With DFT-HSE06, we obtain for the silicon migration pathway O–Si(IV)–O at the interface of SiO2 with (001)-oriented silicon (model B, around site 1, 123° and 150° Si–O–Si angles) under an applied strain of -0.1% a formation energy (reference: atom in c-Si) of 4.01 eV, a reaction energy of the hop of -1.20 eV and a diffusion barrier of 0.12 eV.